Computed values

crystal	space group	case	functional	remark	Si-29 contact hyperfine constant [MHz]	anisotropic ²⁹Si hyperfine constant b (A∥ = a + 2b) [MHz]
diamond cubic Si	Fd-3m, #227	nearest-neighbor In_Si–Al_Si pair, charge -1, spin 1/2, about C3v symmetry, nucleus: Si with 4 Si at 2.35 to 2.36 Å, 3.68 Å from the atom with the most spin, mean of 3 alike	DD-PBE0 on HSE06 geometries	the isotropic part lacks core polarization	-19.1	-3.54